Calculated properties

[PBEsol] rhombohedral Cr2GaC (chromium gallium carbide) (R-3m), (11-20) surface plane, 7.1-Å-thick slab: mean distance to the nearest neighbour = 2.085 Å, distance between the film's outermost nuclei = 5.687 Å, shortest distance between two atoms = 1.890 Å
[PBEsol] monoclinic Au6In2Sn intermetallic (C2/m), neutral In vacancy (V_{In}), 27-atom host supercell, chemical potentials taken from the elemental phases (remark: doubtful): formation energy = 1.04 eV
[r²SCAN] tetragonal Cd2SeTe2Zn (I-4m2), (100) surface plane, 6.6-Å-thick slab: surface energy = 0.33 J/m2
[r²SCAN] TaCrGe (tantalum chromium germanide), (10-10) thin film, slab thickness of about 12 Å, surface indexed in the ordered cell: theoretical band gap = 0.00 eV
[rigid-ion Morse (force field)] tetragonal Zn2SiO4 (zinc silicate) (I-42m) (remark: without LO-TO splitting): highest zone-center phonon frequency = 879 cm-1
[HSEsol] monoclinic H6Li2OS3 (Cm): theoretical band gap = 4.69 eV
[PBEsol] PdCuIn4 (I422), neutral Cu vacancy, 24-atom cell: density of states within about 0.4 eV of the Fermi level = 0.409 states/eV per atom
[r2SCAN+D4] trigonal Cl3H2ILa2 (P3m1), F dopant on a Cl site (F_{Cl}) (site 2 of 3), substitution level 1/12: theoretical widest gap near the Fermi level = 3.621 eV, theoretical gap between filled and empty levels = 3.621 eV